the chalcopyrite LiInSe2 (102) surface (I-42d) was studied in r2SCAN+rVV10, where its specific surface energy equals 0.59 J/m2.

Within r2SCAN+rVV10, the wurtzite-derived Zn2SbN3 (310) surface (Cmc2_1) is found to have a specific surface energy of 1.77 J/m2.

The (012) surface of MnPd2 (Pnma) was studied in DFT-r2SCAN, where its specific surface energy equals 1.70 J/m2.

the triclinic Y17Bi6GaO36 (001) surface (P1) was studied in DFT-r2SCAN (remark: may be polar), where its specific surface energy equals 1.05 J/m2.

The (210) surface of orthorhombic MnCoSi (Pnma) was studied in DFT-r2SCAN, where its specific surface energy equals 2.12 J/m2.

Within DFT-r2SCAN, the orthorhombic ZrSn15O32 (001) surface (Fmmm) is found to have a specific surface energy of 1.39 J/m2.

Within DFT-r2SCAN, the (102) surface of BaMg8Hg15Cd8S32 (I-4) is found to have a specific surface energy of 0.39 J/m2.

the rhombohedral La9Al5S21 (02-21) surface (R3) was studied in DFT-r2SCAN, where its specific surface energy equals 0.76 J/m2.